| formula | symmetry | method | result |
|---|---|---|---|
| NiCr3Sb4 | #164 | r2SCAN+SOC | orbital moment μL of Ni for spins parallel to the c axis 0.027 μ_B |
| RuBiBa2O6 | #225 | r2SCAN+SOC | orbital moment μL of Ru for spins parallel to the c axis -0.013 μ_B; orbital moment μL of Ru for spins parallel to the a axis -0.012 μ_B |
| Mn3GaN | Pm-3m | r2SCAN+SOC | orbital moment μL of Mn for spins parallel to the c axis 0.010 μ_B; orbital moment μL of Ga for spins parallel to the c axis -0.001 μ_B; orbital moment μL of Mn for spins parallel to the a axis 0.008 μ_B; orbital moment μL of Ga for spins parallel to the a axis -0.002 μ_B |
| RbKFeO3 | P-1 | r2SCAN+SOC | Fe orbital moment for magnetization along [1 −0.61 −0.61] 0.001 μ_B; Fe orbital moment for magnetization along [0.24 −0.94 1] 0.009 μ_B |